DFT results

HSE run on cubic diamond (C), complex formed by an aluminum substitutional and a hydrogen interstitial, N↑ − N↓ equivalent to 1 μB at q = -1 and 0 μB at q = -2 (remark: the pair isn't bound at some charges; such values missed their lab check) finished: structural relaxation energy of the q = -1 state from the atomic positions of the q = -2 state = 0.21 eV, S_HR in charge state -1, from the geometry of charge state -2 = 2.6, effective phonon energy at charge -1, -1/-2 configuration coordinate = 80 meV, structural relaxation energy of the q = -2 state from the atomic positions of the q = -1 state = 0.24 eV, S_HR in charge state -2, from the geometry of charge state -1 = 2.9, effective phonon energy at charge -2, -1/-2 configuration coordinate = 81 meV
HSE run on 4H-SiC, complex formed by magnesium substituting for silicon and a fluorine interstitial, k configuration on the Si sublattice, M(q = 0) = 1 μ_B, M(q = -1) = 0 μ_B (remark: such values missed their lab check) finished: structural relaxation energy of the q = 0 state from the atomic positions of the q = -1 state = 0.43 eV, S_HR in charge state 0, from the geometry of charge state -1 = 12, effective phonon energy at charge 0, 0/-1 configuration coordinate = 30 meV, structural relaxation energy of the q = -1 state from the atomic positions of the q = 0 state = 0.49 eV, S_HR in charge state -1, from the geometry of charge state 0 = 16, effective phonon energy at charge -1, 0/-1 configuration coordinate = 26 meV
HSE run on corundum (Al2O3), aluminum self-interstitial, N↑ − N↓ equivalent to 1 μB at q = +2 and 0 μB at q = +1 (remark: one charge is never the lowest (negative U); such values missed their lab check) finished: structural relaxation energy of the q = +2 state from the atomic positions of the q = +1 state = 1.90 eV, S_HR in charge state +2, from the geometry of charge state +1 = 28, effective phonon energy at charge +2, +2/+1 configuration coordinate = 62 meV, structural relaxation energy of the q = +1 state from the atomic positions of the q = +2 state = 1.72 eV, S_HR in charge state +1, from the geometry of charge state +2 = 25, effective phonon energy at charge +1, +2/+1 configuration coordinate = 62 meV
r²SCAN run on zinc-blende Si0.5Ge0.5, complex formed by carbon substituting for silicon and a hydrogen interstitial, ordered alloy, total magnetic moment 0 μB for q = +1 and 1 μB for q = 0 (remark: the same atoms are lower as another defect; one charge would lose its carrier to a band; such values missed their lab check) finished: structural relaxation energy of the q = +1 state from the atomic positions of the q = 0 state = 0.09 eV, S_HR in charge state +1, from the geometry of charge state 0 = 4.8, effective phonon energy at charge +1, +1/0 configuration coordinate = 19 meV, structural relaxation energy of the q = 0 state from the atomic positions of the q = +1 state = 0.08 eV, S_HR in charge state 0, from the geometry of charge state +1 = 4.5, effective phonon energy at charge 0, +1/0 configuration coordinate = 18 meV
HISS run on GaN, complex formed by phosphorus substituting for nitrogen and a nitrogen vacancy, N↑ − N↓ equivalent to 0 μB at q = +3 and 1 μB at q = +2 (remark: one charge is never the lowest (negative U); such values missed their lab check) finished: structural relaxation energy of the q = +3 state from the atomic positions of the q = +2 state = 0.91 eV, S_HR in charge state +3, from the geometry of charge state +2 = 40, effective phonon energy at charge +3, +3/+2 configuration coordinate = 20 meV, structural relaxation energy of the q = +2 state from the atomic positions of the q = +3 state = 0.97 eV, S_HR in charge state +2, from the geometry of charge state +3 = 40, effective phonon energy at charge +2, +3/+2 configuration coordinate = 22 meV
HSE run on α-quartz SiO2 (P3221), As on Si's site next to C on O's site, net spin 0 μB at charge -1 and 1 μB at charge -2, in a metastable form at charge -1 (remark: it has rearranged away from the named sites; one charge is never the lowest (negative U); the pair isn't bound at some charges; from an extrapolated curve; such values missed their lab check) finished: structural relaxation energy of the q = -2 state from the atomic positions of the q = -1 state = 2.98 eV, S_HR in charge state -2, from the geometry of charge state -1 = 96
HISS run on monoclinic HfO2 (P21/c), Sc on Hf's site next to a vacancy of O, on the O site with 4 Hf neighbours at a mean 2.20 Å, net spin 0 μB at charge -1 and 1 μB at charge -2 (remark: the pair isn't bound at some charges; from an extrapolated curve; such values missed their lab check) finished: structural relaxation energy of the q = -2 state from the atomic positions of the q = -1 state = 0.74 eV, S_HR in charge state -2, from the geometry of charge state -1 = 19
HISS run on monoclinic Ga2O3, complex formed by nitrogen substituting for oxygen and an oxygen vacancy, 4-fold Ga-coordinated O site (mean distance 2.01 Å) and 3-fold Ga-coordinated O site (mean distance 1.87 Å), total magnetic moment 1 μB for q = 0 and 0 μB for q = -1, metastable configuration for q = 0 (remark: one charge is never the lowest (negative U); such values missed their lab check) finished: structural relaxation energy of the q = 0 state from the atomic positions of the q = -1 state = 1.40 eV, S_HR in charge state 0, from the geometry of charge state -1 = 46, effective phonon energy at charge 0, 0/-1 configuration coordinate = 26 meV, structural relaxation energy of the q = -1 state from the atomic positions of the q = 0 state = 1.56 eV, S_HR in charge state -1, from the geometry of charge state 0 = 43, effective phonon energy at charge -1, 0/-1 configuration coordinate = 33 meV
DD-r2SCAN run on MgO, technetium substituting for magnesium, N↑ − N↓ equivalent to 1 μB at q = 0 and 0 μB at q = -1 (remark: such values missed their lab check) finished: structural relaxation energy of the q = 0 state from the atomic positions of the q = -1 state = 1.23 eV, S_HR in charge state 0, from the geometry of charge state -1 = 16, effective phonon energy at charge 0, 0/-1 configuration coordinate = 74 meV, structural relaxation energy of the q = -1 state from the atomic positions of the q = 0 state = 1.27 eV, S_HR in charge state -1, from the geometry of charge state 0 = 16, effective phonon energy at charge -1, 0/-1 configuration coordinate = 73 meV
DD-r2SCAN run on monoclinic InGaZnO4 (P2/m), complex formed by aluminum substituting for gallium and a fluorine interstitial, ordered cations, spin moment of 2 μB in the +1 charge state and 1 μB in the 0 charge state (remark: the same atoms are lower as another defect; from an extrapolated curve; such values missed their lab check) finished: structural relaxation energy of the q = +1 state from the atomic positions of the q = 0 state = 1.24 eV, S_HR in charge state +1, from the geometry of charge state 0 = 41
HSE run on zinc-blende ZnS (F-43m), sulfur-on-zinc antisite, N↑ − N↓ equivalent to 0 μB at q = +2 and 1 μB at q = +1 (remark: the spin is unsure; a lower electronic state was found; such values missed their lab check) finished: structural relaxation energy of the q = +2 state from the atomic positions of the q = +1 state = 0.54 eV, S_HR in charge state +2, from the geometry of charge state +1 = 22, effective phonon energy at charge +2, +2/+1 configuration coordinate = 23 meV, structural relaxation energy of the q = +1 state from the atomic positions of the q = +2 state = 1.23 eV, S_HR in charge state +1, from the geometry of charge state +2 = 65, effective phonon energy at charge +1, +2/+1 configuration coordinate = 18 meV
HISS run on ordered Hf0.5Zr0.5O2 (Pc), iron substituting for hafnium, N↑ − N↓ equivalent to 5 μB at q = +1 and 6 μB at q = 0 (remark: the same atoms are lower as another defect; the spin is unsure; such values missed their lab check) finished: structural relaxation energy of the q = +1 state from the atomic positions of the q = 0 state = 1.03 eV, S_HR in charge state +1, from the geometry of charge state 0 = 26, effective phonon energy at charge +1, +1/0 configuration coordinate = 33 meV, structural relaxation energy of the q = 0 state from the atomic positions of the q = +1 state = 1.45 eV, S_HR in charge state 0, from the geometry of charge state +1 = 39, effective phonon energy at charge 0, +1/0 configuration coordinate = 33 meV